First-principles data

| crystal | case | theory | remark | ALD process window, max. temperature (50–400 °C scanned) [°C] |
|---|---|---|---|---|
| ABC-type thermal Ru ALD on Ru(0001) (A = RuCp(CO)2Me, B = O3, C = H2) | doses: 10 Pa for 2 s then 100 Pa for 10 s then 100 Pa for 10 s, with 5 s purges | a mean-field microkinetic model on optB88-vdW//rev-vdW-DF2 (worse than guessing on published processes) | this model missed its lab check; the model has no sink for the precursor's carbon, so any that stays limits growth; no sign that the precursor is stable | 400 |